Simulation summary

crystal, case, functional, bond length from W to F [Å], bond length from W to oxo [Å], shortest bond length from W to hydroxide [Å], longest bond length from W to hydroxide [Å]
[WOF(OH)4]²⁻ dianion in the aqueous phase, "octahedral, S = 1/2", B3LYP-D4/C-PCM with no outer waters, 2.094, 1.755, 2.015, 2.070